Calculated properties

a-GaZnO (Ga:Zn = 2:1), O atom (bonded to 3 Ga; 3.61 Å from the defect) at interstitial H (charge -1; as a hydroxyl; nearest metals Ga at 2.4 Å, Zn at 2.5 Å, Zn at 2.6 Å, Zn at 2.6 Å and Ga at 2.7 Å) by LAK on r2SCAN geometries (remark: such values missed their lab check; a learned potential made the glass; metals trap two of the electrons; includes a lasting rearrangement of the glass) => quadrupole coupling C_Q of ¹⁷O 5.75 MHz
a-InZnO (In:Zn = 2:1), O atom (bonded to 3 In and 1 Zn at 2.10 to 2.20 Å), undefected host, quenched structure no. 3 by r²SCAN (remark: such values missed their lab check; a learned potential made the glass) => quadrupole coupling C_Q of ¹⁷O -2.63 MHz, field-gradient asymmetry η 0.56
amorphous multicomponent oxide with In, Ga and Zn cations in a mole ratio of 2:1:2, O atom (bonded to 1 In, 1 Ga and 2 Zn; 3.56 Å from the defect) at interstitial H (charge -1; as a hydroxyl; nearest metals In at 2.7 Å, Zn at 2.7 Å, Zn at 2.7 Å, Ga at 2.9 Å and Zn at 3.0 Å) by LAK on r2SCAN geometries (remark: such values missed their lab check; a learned potential made the glass; metals trap two of the electrons, and in HSE06 such forms are almost never as stable as charge +1; includes a lasting rearrangement of the glass; the sign means little, as η is near 1) => quadrupole coupling C_Q of ¹⁷O -2.90 MHz
amorphous In-Zn oxide (In:Zn = 1:3), O atom (neighbours Zn at 1.99 Å (which has 3 O), Zn at 2.06 Å (4 O), In at 2.12 Å (5 O), In at 2.19 Å (6 O); 2.0 Å from the defect) at an O vacancy (charge 0; the missing O was bonded to 3 In and 1 Zn; nearest metals In at 1.8 Å, In at 2.0 Å, Zn at 2.5 Å, In at 2.7 Å and In at 3.5 Å) by HSE06 on r2SCAN geometries (remark: such values missed their lab check; a learned potential made the glass; it may ionize in a larger cell) => quadrupole coupling C_Q of ¹⁷O -3.23 MHz, field-gradient asymmetry η 0.60